Simulation summary

At the BEEF-vdW level, substitutional platinum on the titanium site (Pt(Ti)) (site 2 of 3) in TaTiO4 (Cmm2) (1 of 6 replaced) (remark: doubtful: it includes the strain energy of another functional's geometry) shows a ΔE_sub of 6.32 eV.

At the r2SCAN+SOC level, Bi substituting for Ge in Zr3Ti3Ge2Si (P31m) (1 in 12) (remark: doubtful: it includes the strain energy of another functional's geometry) shows a ΔE_sub of 1.30 eV.

According to r2SCAN+SOC, substitutional lutetium on the yttrium site (Lu(Y)) in PtYSi (Pnma) (1 of 8 replaced) (remark: doubtful: it includes the strain energy of another functional's geometry) has a ΔE_sub of 0.07 eV.

At the LDA level, substitutional arsenic on the germanium site (As(Ge)) (next to 2 Ge and 2 Sn) in SnGe (Cm) (1 of 18 replaced) (remark: doubtful: it includes the strain energy of another functional's geometry) shows a ΔE_sub of 0.22 eV.

According to HSE06, Al substituting for Ga (site 1 of 3) in In3Ga3As2Sb4 (Pmm2) (1 in 6) has a ΔE_sub of -0.08 eV.

According to PBEsol, Ni substituting for Al (11-fold site) in δ-Pd2Al3 (P-3m1) (1 in 27) (remark: doubtful) has a ΔE_sub of 1.58 eV.

According to r²SCAN, substitutional arsenic on the antimony site (As(Sb)) (site 3 of 7) in Ga5In2Sb7 (Cm) (1 of 21 replaced) has a ΔE_sub of -0.43 eV.

At the r²SCAN level, substitutional aluminum on the cadmium site (Al(Cd)) (site 3 of 3) in HfGa2Cd3O8 (P1) (1 of 6 replaced) (remark: doubtful: two programs disagree under PBEsol) shows a ΔE_sub of -4.22 eV.

At the HSE06 level, substitutional hydrogen on the oxygen site (H(O)) in pyrite-type SnO2 (1 of 16 replaced) (remark: doubtful: it includes the strain energy of another functional's geometry) shows a ΔE_sub of 4.66 eV.

At the MACE-MPA-0 (machine-learned potential) level, substitutional cadmium on the palladium site (Cd(Pd)) in Ag3PdLa4 (P4/mmm) (1 of 4 replaced) shows a ΔE_sub of 1.00 eV.

At the r²SCAN level, substitutional tungsten on the vanadium site (W(V)) in Mo6VTi (P4/mmm) (1 of 4 replaced) shows a ΔE_sub of 0.16 eV.

At the MACE-MPA-0 (machine-learned potential) level, substitutional cobalt on the nickel site (Co(Ni)) in NiZr2Ge2 (C2/m) (1 of 6 replaced) shows a ΔE_sub of 0.29 eV.

At the r²SCAN level, substitutional niobium on the molybdenum site (Nb(Mo)) in MoW3Se4Te4 (P-6m2) (1 of 4 replaced) (remark: doubtful: it includes the strain energy of another functional's geometry) shows a ΔE_sub of -0.98 eV.

According to r2SCAN+SOC, substitutional zirconium on the niobium site (Zr(Nb)) (site 3 of 3) in PtRu6Nb5 (C2/m) (1 of 10 replaced) (remark: doubtful: it includes the strain energy of another functional's geometry) has a ΔE_sub of -0.72 eV.

According to SCAN+rVV10, substitutional phosphorus on the carbon site (P(C)) in Sc8C3Se3O (R-3m) (1 of 6 replaced) (remark: doubtful: it includes the strain energy of another functional's geometry) has a ΔE_sub of -0.78 eV.

At the TM level, S substituting for Se (next to 1 Se) in LaSe2 (P21/c) (1 in 16) (remark: doubtful: it includes the strain energy of another functional's geometry) shows a ΔE_sub of -0.13 eV.

At the PBEsol level, Al substituting for Zn in MgAuZn2 (I4/mmm) (1 in 16) shows a ΔE_sub of 0.28 eV.

According to PET-OMAD-S (machine-learned potential), substitutional scandium on the titanium site (Sc(Ti)) (site 2 of 3) in Ni6Ti5Mg (C2/m) (1 of 10 replaced) has a ΔE_sub of -0.06 eV.

According to PBEsol, substitutional platinum on the copper site (Pt(Cu)) in CuAuY2Si2 (P-6m2) (1 of 4 replaced) has a ΔE_sub of -1.58 eV.

At the LDA level, Si substituting for Ge in La2Ni4GeP3 (P-4m2) (1 in 4) (remark: doubtful: it includes the strain energy of another functional's geometry) shows a ΔE_sub of -0.39 eV.

According to HSE06, substitutional gallium on the cadmium site (Ga(Cd)) (site 1 of 3) in ZnHgCd3S5 (P1) (1 of 9 replaced) (remark: doubtful: it includes the strain energy of another functional's geometry) has a ΔE_sub of 0.93 eV.

At the PBEsol level, substitutional silicon on the phosphorus site (Si(P)) (site 1 of 3) in In8P3As2Sb3 (Cm) (1 of 9 replaced) (remark: doubtful) shows a ΔE_sub of 0.94 eV.

According to rVV10, substitutional hafnium on the zirconium site (Hf(Zr)) (site 1 of 2) in GaZn2NiIr2Zr3 (Cm) (1 of 9 replaced) (remark: doubtful: it includes the strain energy of another functional's geometry) has a ΔE_sub of 0.03 eV.

According to vdW-DF2, substitutional titanium on the indium site (Ti(In)) in InHgAsSe (R3m) (1 of 7 replaced) (remark: doubtful) has a ΔE_sub of -0.59 eV.

At the HSE06 level, substitutional sulfur on the oxygen site (S(O)) (site 1 of 2) in CuIr2O6 (P42/mnm) (1 of 24 replaced) (remark: doubtful: the cells may differ in a second way, such as a distortion that only some of them made, so their differences needn't come from the stated change) shows a ΔE_sub of 1.32 eV.

At the r²SCAN level, Nb substituting for Ta (8-fold site) in Ta3Ru4Al (R-3m) (1 in 12) shows a ΔE_sub of 0.21 eV.

At the PBEsol level, substitutional bismuth on the antimony site (Bi(Sb)) (next to 2 Y and 4 Zr) in ZrY2Sb3 (I4/mmm) (1 of 15 replaced) shows a ΔE_sub of 0.48 eV.

According to r²SCAN, substitutional mercury on the indium site (Hg(In)) (site 2 of 2) in In2YCsCl6 (R3) (1 of 6 replaced) (remark: doubtful: it includes the strain energy of another functional's geometry) has a ΔE_sub of 1.55 eV.

At the r²SCAN level, substitutional ruthenium on the germanium site (Ru(Ge)) in Sc5Ge3 (P63/mcm) (1 of 12 replaced) shows a ΔE_sub of 1.54 eV.

According to WC, substitutional silver on the molybdenum site (Ag(Mo)) in MoWTa2 (F-43m) (1 of 8 replaced) (remark: doubtful: it includes the strain energy of another functional's geometry) has a ΔE_sub of 2.14 eV.

According to PBEsol, substitutional tellurium on the sulfur site (Te(S)) (site 2 of 2) in AgY4SeS2 (P2/m) (1 of 8 replaced) has a ΔE_sub of 1.91 eV.

According to vdW-DF3-opt1, substitutional zinc on the scandium site (Zn(Sc)) in AlB2-type ScB2 (1 of 8 replaced) (remark: doubtful: it includes the strain energy of another functional's geometry) has a ΔE_sub of 3.65 eV.